DFT results

formula & space group & case & theory & volume per atom [A^3/atom] \\
\hline
La2InAl2Sb & Imm2 & -1% biaxial strain in the (001) plane & r²SCAN & 26.8 \\
monoclinic GeNiPdSi & Pm & - & r²SCAN & 14.0 \\